Calculated properties

formula, space group, case, functional, average outward displacement of the defect's nearest neighbors [angstrom], maximum displacement of a host atom from its unrelaxed position [angstrom]
monoclinic ordered In0.2Ga0.4Al0.4P, Cm, "V_P[0] (next to 1 Al, 1 Ga and 2 In), 30-atom cell", DFT-r2SCAN, -0.178, 0.461
tetragonal ZrRh5Si, P4/mmm, "Rh_Si[0], 28-atom cell", DFT-r2SCAN, 0.069, 0.072